DFT results

compound	space group	system	method	result
Mg3Y3Ir2Au	P-62m	(10-10) surface, 19.1 Å film	DFT (PBEsol)	near-Fermi-level density of states (DOS, window half-width ≈ 0.2 eV) 0.618 states/eV per atom
YSn₃	-	(111)-cut slab, about 11 Å thick, with Pb for the outermost Sn	AM05	WF 3.44 eV